Calculated properties

thiourea (thiocarbamide) phase VI (pressurized to 1.5 GPa) was studied in rVV10, where its hole mass (harmonic mean over directions) equals 1.838 m_e.